a free-standing (-111) film of 6 cation layers cut from monoclinic (P21/c) HfO2, bare, doped with 1 Ca for Hf and 1 O vacancy per 44 Å² cell, dopants in the second cation layer
functional: LDA on r²SCAN+rVV10 geometries
remark: the same calculation in r2SCAN+rVV10 missed its lab check
segregation energy from the film's middle (negative if favorable): -0.471 eV per Ca